Simulation summary

MgInNO [Pmc2_1, no. 26] by GGA-PBEsol -> Debye temperature from elastic wave velocities 407.8 K
LaPt2Zn3 [P6/mmm, no. 191] by r²SCAN+D3(BJ) -> V/N 17.8 A^3/atom